Crystal	Symmetry	System	Theory	Result	experimental value
Si5C3	Amm2	at 8 GPa	PBEsol	lattice constant a 2.738 Å; lattice constant b 6.433 Å; lattice constant c 10.47 Å; density 3.177 g/cm³; mean distance to the nearest neighbour 1.808 Å; shortest distance from Si to its first shell of neighbours 1.833 Å	-
GaCd$_{2}$AgSe$_{4}$	I-42m	-	r2SCAN	lattice constant a 6.082 Å; lattice constant c 11.61 Å; density 5.556 g/cm³; mean distance to the nearest neighbour 2.509 Å	GaCd2AgSe4 (orthorhombic wurtzite superstructure): density 5.763 g/cm³ (calculated from lattice parameters)
B$_{5}$P$_{2}$AsSb$_{2}$	C2	-	r2SCAN	lattice constant a 10.86 Å; lattice constant b 4.866 Å; lattice constant c 7.677 Å; density 5.022 g/cm³; mean distance to the nearest neighbour 2.036 Å; β of the conventional cell 134.9 °	-
AlRh$_{2}$Ta	P4/mmm	-	r2SCAN	lattice constant a 2.885 Å; lattice constant c 6.920 Å; density 11.93 g/cm³; mean distance to the nearest neighbour 2.624 Å	-
MgPb2Sn2Se5	Imm2	-	r2SCAN	lattice constant a 4.195 Å; lattice constant b 6.042 Å; lattice constant c 21.31 Å; density 6.584 g/cm³; mean distance to the nearest neighbour 2.909 Å	-
PdRb$_{2}$AsP	P2$_{1}$/m	biaxial ε$_{∥}$ = +2.4%, (001) plane	r2SCAN	lattice constant a 6.848 Å; lattice constant b 6.265 Å; lattice constant c 7.821 Å; density 4.175 g/cm³; mean distance to the nearest neighbour 2.766 Å; shortest distance from P to its first shell of neighbours 2.293 Å	-
Sc2S2O6ClF	Pm	-	r2SCAN	lattice constant a 4.894 Å; lattice constant b 6.528 Å; lattice constant c 6.065 Å; density 2.622 g/cm³; mean distance to the nearest neighbour 1.713 Å; β of the conventional cell 95.76 °	-
w-boron nitride	P6$_{3}$mc	-	HSE06	lattice constant a 2.535 Å; lattice constant c 4.191 Å; density 3.534 g/cm³; mean distance to the nearest neighbour 1.555 Å; shortest distance from N to its first shell of neighbours 1.555 Å; longest distance from N to its first shell of neighbours 1.570 Å	a = 2.555, c = 4.21 Å (wurtzite, 298 K), density 3.49 g/cm³ (wurtzite, 296 K)
NaAg3ZrSe4	P-43m	+1% biaxial strain in the (111) plane	r2SCAN	lattice constant a 6.329 Å; density 4.938 g/cm³; mean distance to the nearest neighbour 2.641 Å; shortest distance from Se to its first shell of neighbours 2.560 Å; longest distance from Se to its first shell of neighbours 2.925 Å; strain normal to the (111) plane -1.319 %	-
LaCN2F	Cmcm	-	r2SCAN	lattice constant a 3.869 Å; lattice constant b 8.732 Å; lattice constant c 7.831 Å; density 4.968 g/cm³; mean distance to the nearest neighbour 1.766 Å	-
MgCa$_{3}$O$_{4}$	Cmmm	-	r2SCAN	lattice constant a 6.602 Å; lattice constant b 9.329 Å; lattice constant c 3.302 Å; density 3.406 g/cm³; mean distance to the nearest neighbour 2.299 Å; shortest distance from Ca to its first shell of neighbours 2.334 Å	-
famatinite Ga$_{3}$InAs$_{4}$	-	P = 3 GPa	HSE06	lattice constant a 5.714 Å; lattice constant c 11.41 Å; density 5.562 g/cm³; mean distance to the nearest neighbour 2.450 Å; shortest distance from As to its first shell of neighbours 2.425 Å; longest distance from As to its first shell of neighbours 2.586 Å	-